Simulation summary

| Formula | Space group | Theory | Remark | ΔHf [eV per atom] |
|---|---|---|---|---|
| PbHgSSe | R3m | PBEsol | doubtful: it includes the strain energy of another functional's geometry | -0.20 |
| WSSe | R3m | r2SCAN+rVV10 | doubtful: it includes the strain energy of another functional's geometry | -0.77 |
| TaMo3S8 | Pmm2 | optB86b-vdW | doubtful: it includes the strain energy of another functional's geometry | -1.09 |
| In3GaTe2Se2 | P3m1 | PET-OMAD-S+D3(BJ) (machine-learned potential) | - | -0.31 |